Calculated properties

Crystal; Symmetry; Theory; Result
half-Heusler BiNiSc; -; r²SCAN; relative energy of the PbFCl-type form 182 meV per atom
lithium aluminum silicide LiAlSi; F-43m; r²SCAN; magnetic moment 0.0 μB per atom